Relaxed structures from a DFT study of Be on Al's site at the threading edge (a-type) dislocation in AlN (P63mc)

They can include metastable forms and reference structures, such as a clean host or a free molecule. Learned potentials proposed many of the starting structures, and made any amorphous part.

The defect in the dipole's cell (Al339BeN340, charge -1), relaxed in r2SCAN:
680
Lattice="26.4386 0 -0.0002 1.6211 26.9622 -0.0001 0 0 9.9566" pbc="T T T"
Al 23.429 18.972 0.019
Al 20.259 21.813 0.015
Al 24.397 22.007 0.08
N 8.973 9.056 1.824
N 22.155 16.271 1.844
N 23.529 19.029 1.784
N 18.936 0.17 1.903
N 22.205 0.169 1.903
N 15.625 0.332 1.903
N 25.535 0.314 1.898
N 2.409 0.463 1.898
N 12.298 0.543 1.902
N 5.72 0.618 1.9
N 9.005 0.665 1.902
N 20.578 2.82 1.897
N 23.82 2.85 1.898
N 17.34 2.881 1.9
N 0.669 2.975 1.898
N 14.046 3.047 1.902
N 3.983 3.136 1.9
N 7.341 3.323 1.904
N 10.692 3.279 1.904
N 19.015 5.509 1.895
N 22.193 5.487 1.893
N 25.386 5.544 1.895
N 15.816 5.614 1.901
N 2.181 5.682 1.9
N 12.542 5.822 1.908
N 5.48 5.897 1.909
N 8.982 6.247 1.934
N 20.656 8.186 1.885
N 23.72 8.2 1.884
N 17.611 8.265 1.886
N 26.772 8.306 1.885
N 14.619 8.436 1.884
N 3.33 8.498 1.881
N 11.739 8.71 1.862
N 6.195 8.783 1.857
N 19.198 10.941 1.876
N 22.181 10.892 1.874
N 25.163 10.97 1.875
N 16.254 11.109 1.879
N 1.671 11.156 1.877
N 13.354 11.346 1.876
N 4.575 11.399 1.872
N 7.477 11.627 1.86
N 10.469 11.605 1.862
N 20.696 13.607 1.863
N 23.647 13.627 1.861
N 17.777 13.78 1.873
N 26.572 13.816 1.869
N 3.043 14.049 1.875
N 14.874 14.012 1.878
N 5.975 14.246 1.872
N 11.957 14.224 1.874
N 8.969 14.305 1.872
N 19.276 16.427 1.856
N 25.065 16.452 1.856
N 1.519 16.707 1.872
N 16.389 16.683 1.877
N 4.463 16.891 1.876
N 13.458 16.876 1.879
N 7.459 16.984 1.878
N 10.472 16.979 1.878
N 20.783 19.099 1.853
N 17.976 19.343 1.87
N 26.357 19.352 1.864
N 2.879 19.526 1.876
N 15.036 19.527 1.88
N 5.909 19.639 1.881
N 12.023 19.64 1.883
N 8.969 19.678 1.883
N 20.126 21.816 1.923
N 24.417 21.983 1.855
N 16.899 22.098 1.887
N 27.499 22.088 1.887
N 4.231 22.238 1.888
N 7.4 22.322 1.89
N 10.562 22.329 1.89
N 13.724 22.253 1.891
N 22.195 24.395 1.912
N 18.812 24.573 1.907
N 25.606 24.633 1.901
N 2.47 24.766 1.895
N 15.484 24.799 1.899
N 5.744 24.908 1.895
N 12.222 24.941 1.897
N 8.988 24.978 1.896
Al 22.176 18.065 2.437
Al 24.974 18.254 2.446
Al 25.927 21.113 2.436
Al 18.951 1.98 2.477
Al 22.198 1.974 2.477
Al 15.665 2.131 2.478
Al 25.49 2.099 2.478
Al 2.356 2.251 2.478
Al 12.338 2.345 2.479
Al 5.688 2.42 2.478
Al 9.009 2.478 2.478
Al 20.597 4.617 2.479
Al 23.798 4.647 2.479
Al 17.395 4.68 2.48
Al 0.593 4.762 2.481
Al 14.145 4.839 2.484
Al 3.87 4.921 2.483
Al 7.244 5.118 2.498
Al 10.811 5.063 2.509
Al 19.107 7.306 2.482
Al 22.191 7.283 2.481
Al 25.28 7.341 2.482
Al 16.051 7.409 2.485
Al 1.906 7.471 2.485
Al 13.055 7.593 2.488
Al 4.895 7.657 2.487
Al 10.21 7.901 2.491
Al 7.699 7.954 2.498
Al 20.676 9.979 2.478
Al 23.693 9.993 2.478
Al 17.677 10.062 2.481
Al 26.691 10.103 2.479
Al 14.727 10.237 2.481
Al 3.204 10.294 2.479
Al 11.825 10.493 2.477
Al 6.101 10.551 2.478
Al 8.967 10.755 2.476
Al 19.196 12.728 2.475
Al 22.178 12.677 2.471
Al 25.156 12.759 2.472
Al 16.262 12.908 2.477
Al 1.651 12.952 2.475
Al 13.354 13.139 2.478
Al 4.564 13.184 2.477
Al 7.485 13.376 2.481
Al 10.445 13.358 2.481
Al 20.684 15.384 2.465
Al 23.65 15.408 2.457
Al 17.77 15.572 2.473
Al 26.568 15.608 2.469
Al 3.038 15.841 2.474
Al 14.871 15.809 2.478
Al 5.981 16.019 2.479
Al 11.941 16.001 2.481
Al 8.964 16.075 2.481
Al 19.324 18.208 2.456
Al 1.438 18.502 2.468
Al 16.459 18.482 2.477
Al 4.418 18.675 2.476
Al 13.503 18.664 2.479
Al 7.447 18.765 2.478
Al 10.487 18.761 2.479
Al 18.415 21.101 2.461
Al 2.679 21.305 2.465
Al 15.268 21.305 2.47
Al 5.834 21.422 2.473
Al 12.123 21.424 2.474
Al 8.981 21.463 2.475
Al 20.444 23.59 2.476
Al 23.969 23.639 2.455
Al 17.091 23.874 2.471
Al 27.29 23.866 2.461
Al 4.138 24.021 2.471
Al 13.821 24.039 2.474
Al 7.379 24.111 2.474
Al 10.595 24.118 2.475
Al 22.19 26.233 2.471
Al 18.872 26.372 2.475
Al 25.525 26.401 2.474
Al 2.404 26.55 2.474
Al 15.543 26.591 2.476
Al 5.713 26.699 2.475
Al 12.25 26.74 2.476
Al 8.99 26.776 2.475
Be 21.077 20.57 2.62
N 10.244 7.819 4.347
N 7.67 7.855 4.347
N 8.964 10.725 4.333
N 20.659 15.331 4.342
N 23.67 15.355 4.336
N 22.144 17.902 4.297
N 19.294 18.16 4.331
N 24.951 18.252 4.344
N 21.498 20.627 4.283
N 18.948 2.005 4.39
N 22.202 2 4.388
N 25.491 2.127 4.386
N 15.66 2.159 4.391
N 2.357 2.281 4.388
N 5.691 2.447 4.393
N 12.329 2.374 4.394
N 9.008 2.502 4.394
N 20.599 4.631 4.384
N 17.397 4.694 4.386
N 23.799 4.662 4.383
N 0.59 4.78 4.384
N 3.864 4.942 4.389
N 14.146 4.859 4.391
N 7.251 5.144 4.397
N 10.783 5.102 4.397
N 19.111 7.302 4.374
N 22.192 7.282 4.374
N 25.276 7.339 4.373
N 16.063 7.398 4.374
N 1.891 7.462 4.371
N 4.861 7.63 4.366
N 13.083 7.568 4.368
N 17.669 10.042 4.369
N 20.673 9.964 4.367
N 23.696 9.98 4.366
N 26.698 10.085 4.367
N 14.718 10.214 4.37
N 3.207 10.274 4.367
N 6.103 10.521 4.356
N 11.819 10.464 4.36
N 19.178 12.698 4.36
N 22.178 12.651 4.356
N 25.172 12.732 4.357
N 1.663 12.935 4.365
N 16.242 12.881 4.367
N 13.336 13.114 4.367
N 4.577 13.162 4.363
N 10.434 13.336 4.356
N 7.49 13.355 4.355
N 17.747 15.539 4.359
N 26.57 15.598 4.359
N 3.046 15.823 4.364
N 14.854 15.785 4.368
N 5.987 16.004 4.364
N 11.929 15.983 4.366
N 8.962 16.063 4.364
N 1.426 18.489 4.362
N 16.451 18.461 4.368
N 4.415 18.667 4.37
N 13.498 18.652 4.372
N 7.446 18.76 4.372
N 10.485 18.755 4.372
N 18.434 21.1 4.39
N 25.934 21.119 4.364
N 2.672 21.311 4.379
N 15.273 21.31 4.384
N 5.832 21.429 4.379
N 12.124 21.429 4.381
N 8.981 21.469 4.38
N 20.447 23.664 4.401
N 23.953 23.713 4.379
N 17.09 23.9 4.39
N 27.293 23.895 4.385
N 4.139 24.043 4.384
N 7.38 24.128 4.384
N 10.595 24.135 4.385
N 13.818 24.059 4.387
N 22.191 26.271 4.395
N 18.865 26.409 4.394
N 25.524 26.434 4.388
N 2.407 26.581 4.387
N 15.536 26.621 4.391
N 5.716 26.726 4.388
N 8.991 26.799 4.388
N 12.246 26.763 4.39
Al 12.552 5.829 4.945
Al 5.462 5.905 4.941
Al 8.974 6.303 4.866
Al 8.97 8.998 4.946
Al 22.158 16.21 4.941
Al 20.819 19.004 4.918
Al 20.219 21.825 4.942
Al 18.933 0.191 4.963
Al 22.206 0.191 4.964
Al 25.532 0.336 4.967
Al 15.624 0.354 4.965
Al 2.407 0.489 4.966
Al 5.719 0.639 4.964
Al 12.298 0.564 4.964
Al 9.005 0.683 4.963
Al 20.579 2.835 4.965
Al 17.34 2.899 4.965
Al 23.821 2.87 4.964
Al 0.666 2.997 4.965
Al 14.047 3.069 4.963
Al 3.979 3.16 4.962
Al 7.34 3.344 4.957
Al 10.691 3.305 4.957
Al 19.02 5.517 4.964
Al 22.193 5.496 4.964
Al 15.826 5.621 4.961
Al 25.381 5.557 4.963
Al 2.168 5.693 4.959
Al 20.657 8.184 4.966
Al 23.72 8.199 4.966
Al 17.614 8.258 4.968
Al 26.768 8.302 4.966
Al 14.626 8.421 4.969
Al 3.321 8.485 4.967
Al 6.198 8.745 4.959
Al 11.736 8.678 4.96
Al 19.191 10.927 4.967
Al 22.181 10.883 4.965
Al 25.169 10.959 4.965
Al 1.675 11.144 4.966
Al 16.245 11.092 4.968
Al 13.342 11.324 4.967
Al 4.584 11.378 4.966
Al 7.484 11.599 4.965
Al 10.455 11.577 4.965
Al 20.688 13.585 4.962
Al 23.655 13.607 4.959
Al 17.765 13.76 4.964
Al 26.573 13.811 4.962
Al 3.052 14.033 4.965
Al 14.86 13.991 4.967
Al 5.984 14.228 4.967
Al 11.943 14.204 4.968
Al 8.967 14.29 4.967
Al 19.273 16.405 4.959
Al 25.031 16.462 4.95
Al 1.511 16.696 4.962
Al 16.386 16.665 4.965
Al 4.462 16.877 4.968
Al 13.452 16.86 4.97
Al 7.458 16.974 4.969
Al 10.468 16.969 4.97
Al 23.386 19.021 4.971
Al 18.013 19.319 4.966
Al 26.299 19.338 4.96
Al 2.853 19.517 4.969
Al 15.052 19.515 4.972
Al 5.9 19.635 4.97
Al 12.028 19.634 4.971
Al 8.968 19.676 4.97
Al 24.419 22.033 5.029
Al 16.932 22.098 4.97
Al 27.474 22.103 4.968
Al 4.218 22.247 4.968
Al 7.397 22.331 4.968
Al 10.565 22.336 4.968
Al 13.736 22.259 4.969
Al 22.182 24.429 4.961
Al 18.82 24.592 4.966
Al 25.598 24.648 4.969
Al 2.464 24.788 4.966
Al 15.491 24.815 4.966
Al 5.742 24.926 4.966
Al 8.989 24.993 4.966
Al 12.225 24.956 4.966
N 11.739 8.71 6.84
N 6.195 8.784 6.835
N 8.973 9.057 6.803
N 7.476 11.627 6.838
N 10.469 11.605 6.84
N 20.694 13.595 6.839
N 23.649 13.62 6.838
N 26.561 13.833 6.849
N 22.157 16.223 6.803
N 19.274 16.415 6.84
N 25.025 16.495 6.832
N 1.505 16.716 6.849
N 20.775 18.998 6.786
N 23.394 19.17 6.807
N 26.32 19.366 6.833
N 24.332 21.955 6.821
N 18.936 0.17 6.881
N 22.206 0.168 6.88
N 15.626 0.329 6.881
N 25.533 0.309 6.877
N 2.408 0.462 6.876
N 12.299 0.542 6.88
N 5.72 0.618 6.878
N 9.005 0.665 6.88
N 20.578 2.819 6.876
N 23.82 2.849 6.876
N 17.34 2.881 6.878
N 0.668 2.973 6.876
N 14.047 3.046 6.881
N 3.983 3.136 6.878
N 7.341 3.323 6.882
N 10.692 3.278 6.882
N 19.015 5.508 6.874
N 22.193 5.486 6.872
N 25.386 5.544 6.873
N 15.816 5.613 6.879
N 2.181 5.682 6.878
N 12.542 5.822 6.886
N 5.48 5.898 6.887
N 8.982 6.247 6.912
N 20.656 8.184 6.863
N 23.721 8.199 6.862
N 17.611 8.264 6.864
N 26.773 8.306 6.863
N 14.619 8.435 6.863
N 3.329 8.5 6.859
N 19.197 10.937 6.854
N 22.181 10.889 6.851
N 25.164 10.969 6.852
N 16.254 11.108 6.858
N 1.667 11.162 6.856
N 13.353 11.346 6.854
N 4.574 11.401 6.851
N 17.776 13.775 6.852
N 14.874 14.012 6.857
N 3.039 14.053 6.853
N 5.973 14.246 6.85
N 11.956 14.225 6.852
N 8.968 14.306 6.85
N 16.391 16.684 6.855
N 4.456 16.892 6.854
N 13.458 16.877 6.857
N 7.456 16.984 6.856
N 10.471 16.98 6.857
N 17.988 19.34 6.852
N 2.861 19.527 6.856
N 15.04 19.528 6.858
N 5.902 19.638 6.86
N 12.024 19.64 6.862
N 8.967 19.678 6.862
N 20.221 21.825 6.863
N 16.93 22.091 6.875
N 27.479 22.091 6.864
N 4.224 22.237 6.867
N 7.398 22.321 6.868
N 10.563 22.328 6.869
N 13.732 22.251 6.871
N 22.196 24.403 6.887
N 18.82 24.567 6.885
N 25.6 24.619 6.876
N 2.468 24.765 6.873
N 15.489 24.795 6.877
N 5.743 24.907 6.873
N 12.223 24.94 6.876
N 8.988 24.977 6.875
Al 22.178 12.671 7.45
Al 20.677 15.362 7.446
Al 23.653 15.392 7.442
Al 26.544 15.634 7.443
Al 22.146 17.957 7.408
Al 24.913 18.312 7.407
Al 1.41 18.509 7.448
Al 21.588 20.554 7.423
Al 18.47 21.089 7.439
Al 25.905 21.125 7.414
Al 2.669 21.306 7.445
Al 15.282 21.304 7.449
Al 23.961 23.646 7.434
Al 27.291 23.869 7.444
Al 18.95 1.98 7.456
Al 22.199 1.974 7.455
Al 15.666 2.13 7.457
Al 25.489 2.096 7.457
Al 2.356 2.251 7.457
Al 12.338 2.344 7.458
Al 5.688 2.42 7.457
Al 9.01 2.477 7.457
Al 20.598 4.617 7.458
Al 23.799 4.646 7.458
Al 17.395 4.68 7.459
Al 0.593 4.761 7.459
Al 14.145 4.839 7.462
Al 3.87 4.921 7.461
Al 7.244 5.118 7.476
Al 10.811 5.062 7.487
Al 19.107 7.305 7.46
Al 22.191 7.282 7.459
Al 25.28 7.34 7.46
Al 16.051 7.408 7.464
Al 1.906 7.471 7.463
Al 13.055 7.593 7.467
Al 4.894 7.658 7.465
Al 10.21 7.901 7.469
Al 7.699 7.955 7.476
Al 20.676 9.977 7.457
Al 23.693 9.992 7.456
Al 17.676 10.06 7.46
Al 26.691 10.103 7.458
Al 14.726 10.237 7.459
Al 3.201 10.297 7.457
Al 11.825 10.494 7.455
Al 6.1 10.552 7.456
Al 8.966 10.755 7.454
Al 19.193 12.721 7.454
Al 25.157 12.757 7.451
Al 16.26 12.906 7.456
Al 1.644 12.962 7.452
Al 13.354 13.139 7.456
Al 4.561 13.186 7.455
Al 7.483 13.377 7.459
Al 10.445 13.358 7.459
Al 17.765 15.566 7.452
Al 3.027 15.846 7.453
Al 14.871 15.81 7.456
Al 5.977 16.02 7.457
Al 11.941 16.001 7.459
Al 8.963 16.076 7.459
Al 19.311 18.191 7.452
Al 16.462 18.484 7.454
Al 4.407 18.676 7.454
Al 13.505 18.665 7.457
Al 7.443 18.765 7.456
Al 10.487 18.761 7.457
Al 5.831 21.422 7.452
Al 12.126 21.424 7.453
Al 8.981 21.463 7.454
Al 20.458 23.61 7.454
Al 17.098 23.871 7.452
Al 4.137 24.02 7.45
Al 13.823 24.038 7.453
Al 7.379 24.11 7.453
Al 10.596 24.118 7.454
Al 22.192 26.239 7.451
Al 18.873 26.371 7.454
Al 25.523 26.394 7.453
Al 2.404 26.549 7.453
Al 15.544 26.589 7.454
Al 5.712 26.698 7.453
Al 12.251 26.739 7.454
Al 8.99 26.775 7.454
N 1.891 7.461 9.35
N 4.861 7.63 9.344
N 13.084 7.568 9.347
N 10.244 7.819 9.325
N 7.67 7.855 9.325
N 17.67 10.043 9.347
N 20.673 9.965 9.345
N 23.696 9.98 9.344
N 26.697 10.086 9.345
N 14.719 10.215 9.348
N 3.207 10.274 9.345
N 6.103 10.521 9.334
N 11.819 10.464 9.338
N 8.964 10.725 9.311
N 19.18 12.701 9.339
N 22.178 12.652 9.335
N 25.171 12.732 9.336
N 1.664 12.934 9.341
N 16.245 12.883 9.345
N 13.338 13.115 9.345
N 4.577 13.162 9.341
N 10.435 13.336 9.335
N 7.49 13.355 9.333
N 20.668 15.334 9.322
N 23.668 15.359 9.32
N 17.755 15.547 9.338
N 26.571 15.597 9.329
N 3.046 15.823 9.342
N 14.858 15.787 9.346
N 5.987 16.005 9.342
N 11.931 15.984 9.344
N 8.962 16.063 9.343
N 22.144 17.905 9.265
N 19.334 18.183 9.326
N 24.97 18.24 9.279
N 1.425 18.49 9.339
N 16.466 18.463 9.345
N 4.415 18.667 9.347
N 7.446 18.76 9.35
N 21.642 20.658 9.3
N 25.921 21.113 9.335
N 18.949 2.003 9.368
N 22.203 1.998 9.367
N 25.49 2.124 9.364
N 15.661 2.158 9.369
N 2.357 2.28 9.366
N 5.691 2.447 9.371
N 12.33 2.373 9.373
N 9.008 2.501 9.372
N 20.599 4.63 9.362
N 17.397 4.694 9.364
N 23.799 4.662 9.361
N 0.589 4.779 9.362
N 3.864 4.942 9.367
N 14.146 4.859 9.369
N 7.251 5.144 9.375
N 10.783 5.102 9.375
N 19.111 7.302 9.353
N 22.192 7.282 9.352
N 25.276 7.339 9.351
N 16.063 7.398 9.352
N 13.504 18.652 9.35
N 10.487 18.755 9.35
N 18.475 21.1 9.361
N 2.667 21.311 9.355
N 15.284 21.308 9.36
N 5.831 21.429 9.357
N 12.127 21.429 9.359
N 8.982 21.469 9.358
N 20.458 23.648 9.385
N 23.949 23.695 9.356
N 17.095 23.898 9.368
N 27.291 23.892 9.365
N 4.139 24.042 9.362
N 7.38 24.128 9.362
N 10.596 24.134 9.363
N 13.821 24.057 9.365
N 22.192 26.267 9.374
N 18.868 26.404 9.371
N 25.522 26.425 9.366
N 2.406 26.579 9.365
N 15.537 26.619 9.369
N 5.716 26.726 9.366
N 8.991 26.798 9.367
N 12.247 26.763 9.368
Al 8.974 6.303 9.844
Al 18.934 0.189 9.943
Al 22.206 0.189 9.943
Al 25.53 0.332 9.945
Al 15.625 0.352 9.944
Al 2.406 0.488 9.944
Al 5.719 0.639 9.942
Al 12.299 0.563 9.942
Al 9.006 0.682 9.942
Al 20.579 2.834 9.943
Al 17.34 2.898 9.943
Al 23.821 2.869 9.943
Al 0.665 2.996 9.943
Al 14.047 3.068 9.941
Al 3.979 3.159 9.941
Al 7.34 3.344 9.935
Al 10.692 3.305 9.935
Al 19.02 5.517 9.943
Al 22.193 5.496 9.943
Al 15.826 5.621 9.939
Al 25.381 5.556 9.941
Al 2.167 5.693 9.937
Al 12.553 5.829 9.923
Al 5.462 5.905 9.919
Al 20.657 8.184 9.945
Al 23.72 8.199 9.944
Al 17.615 8.259 9.946
Al 26.768 8.302 9.944
Al 14.626 8.421 9.947
Al 3.321 8.485 9.945
Al 6.198 8.745 9.937
Al 11.737 8.678 9.938
Al 8.97 8.998 9.924
Al 19.192 10.929 9.946
Al 22.181 10.883 9.944
Al 25.169 10.959 9.944
Al 1.676 11.144 9.943
Al 16.246 11.093 9.946
Al 13.342 11.324 9.945
Al 4.584 11.378 9.944
Al 7.484 11.599 9.943
Al 10.456 11.577 9.943
Al 20.69 13.588 9.943
Al 23.655 13.609 9.941
Al 17.768 13.765 9.943
Al 26.574 13.811 9.938
Al 3.052 14.033 9.943
Al 14.862 13.992 9.945
Al 5.984 14.228 9.945
Al 11.943 14.205 9.946
Al 8.967 14.291 9.945
Al 22.16 16.22 9.944
Al 19.284 16.415 9.936
Al 25.04 16.461 9.931
Al 1.511 16.695 9.94
Al 16.39 16.667 9.944
Al 4.462 16.878 9.945
Al 13.454 16.86 9.948
Al 7.459 16.975 9.947
Al 10.469 16.969 9.948
Al 20.863 19.042 9.949
Al 18.03 19.323 9.946
Al 26.295 19.332 9.943
Al 2.852 19.517 9.946
Al 5.9 19.635 9.947
Al 12.032 19.634 9.949
Al 8.969 19.675 9.948
Al 16.947 22.095 9.939
Al 27.465 22.098 9.949
Al 4.216 22.246 9.945
Al 7.397 22.33 9.946
Al 10.567 22.335 9.946
Al 13.741 22.257 9.945
Al 22.187 24.424 9.947
Al 18.824 24.586 9.949
Al 2.462 24.786 9.946
Al 15.494 24.813 9.945
Al 5.742 24.926 9.944
Al 8.989 24.992 9.944
Al 12.226 24.955 9.944
Al 15.061 19.514 9.95
Al 25.593 24.635 9.955
